Within SOGGA, Zn<sub>5</sub>Ag<sub>3</sub>Al<sub>4</sub> (Cm) (remark: doubtful: the cell and its end members may not have kept one structure) is found to have an energy of mixing from Ag2Al and Zn2Al in the Cmcm structure of -19.25 meV/atom.